Computed values

- Ag3TaTe4 (P-43m): r²SCAN+rVV10 volume 32.2 Å³ per atom
- IrSb3Th (Pbcm), (111) slab: r²SCAN work function 3.96 eV
- AlHSeSi (P-3m1): r²SCAN+rVV10 density 2.69 g/cm³, energy above competing phases 64 meV/atom, cohesive energy 3.78 eV/atom
- AgCa3Sn3 (C2/m): r²SCAN spin polarisation of the current, negative for the minority spin 0.00 %, lowest plasma frequency of any direction 1.37 eV, highest plasma frequency of any direction 3.42 eV, resistivity times mean free path 43.5 10⁻¹⁶ Ω m², resistivity times mean free path, along the best axis 25.2 10⁻¹⁶ Ω m², resistivity times mean free path, along the worst axis 124.5 10⁻¹⁶ Ω m²
- Cs4Pb3Sn (P-43n): r²SCAN bulk modulus 10 GPa
- BiNa3Sb2Se6 (P-1): G0W0 with spin-orbit coupling computed band gap 1.53 eV
- GaGeSe (R-3m): HSE computed band gap 0.98 eV
- OsRe2 (P6_3/mmc), (10-11) slab: r²SCAN+rVV10 surface energy 3.76 J/m²
- CsInSi7Te12 (P1): GGA-PBEsol magnetic moment 0.00 μB per atom
- MoSe4W (P-6m2), carriers: holes: a model fitted to full electron-phonon transport (PBEsol, on bands fitted to HSE06's, with spin-orbit coupling) best power factor with holes, as a mean over directions, by a model fitted to full matrix elements 68 μW/(cm K²)
- Cu2S2Se2SiZn (C2): Boltzmann equation in r²SCAN share of the lattice thermal conductivity that is tunnelling between modes at 300 K by the Boltzmann equation in r2SCAN 1.71 %, ratio of the best direction's lattice thermal conductivity to the worst's at 300 K by the Boltzmann equation in r2SCAN 1.05, lattice thermal conductivity in its worst direction at 300 K by the Boltzmann equation in r2SCAN 5.56 W/(m K), mean width of the phonons, as a share of their frequency, at 300 K by the Boltzmann equation in r2SCAN 2.43 %, mean lattice thermal conductivity at 300 K by the Boltzmann equation in r2SCAN 5.69 W/(m K)
- Cu11GeS15Zn3 (Cm): r²SCAN width of the clear window above the lowest plasmon 0.20 eV, chroma C* 37, redness a* 37, yellowness b* -5, least plasma energy over polarisations 1.99 eV, share of sunlight that a flat surface absorbs 47 %